Computed values

gahnite (zinc aluminate), neutral point defect V_Zn, calculated in a cell of 28 atoms by PBEsol => average outward displacement of the defect's nearest neighbors 0.089 Å, maximum displacement of a host atom from its unrelaxed position 0.092 Å
delta-TiCu (#123), neutral point defect Ti_Cu, calculated in a cell of 32 atoms by r2SCAN => average outward displacement of the defect's nearest neighbors 0.055 Å, maximum displacement of a host atom from its unrelaxed position 0.056 Å
rhombohedral MgCdSnSiO6 (#146), neutral point defect Cd_Sn, calculated in a cell of 70 atoms by r2SCAN => average outward displacement of the defect's nearest neighbors 0.104 Å, maximum displacement of a host atom from its unrelaxed position 0.160 Å
W3MoS4Se4 (Pmm2), neutral Se vacancy (next to 1 Mo and 2 W), 24-atom cell by PBE+D3(BJ) => average outward displacement of the defect's nearest neighbors -0.068 Å, maximum displacement of a host atom from its unrelaxed position 0.087 Å